When the (111) surface of cubic cesium tellurium chloride (Fm-3m) (5.8-Å-thick slab) is calculated with HSE06@PBE, the EA is 3.04 eV.